Simulation summary

the reaction CCCHO* → CCCO* + H* on Ru(10-15) by harmonic transition-state theory on RPBE//rev-vdW-DF2 => lg(k_fwd/s⁻¹) at 200 °C 9.8, lg(k_fwd/s⁻¹) at 300 °C 10.5, lg(k_fwd/s⁻¹) at 400 °C 11.0, log10 of the reverse rate constant in s⁻¹ at 300 °C, per site at unit coverages 6.6
F–P bond cleavage in adsorbed PF on Mo(110), leaving F* and P* by harmonic transition-state theory on r²SCAN+rVV10//rev-vdW-DF2 (remark: the same calculation in rev-vdW-DF2 missed its lab check on barriers) => lg(k_fwd/s⁻¹) at 200 °C 6.3, lg(k_fwd/s⁻¹) at 300 °C 7.4, lg(k_fwd/s⁻¹) at 400 °C 8.2, log10 of the reverse rate constant in s⁻¹ at 300 °C, per site at unit coverages -3.0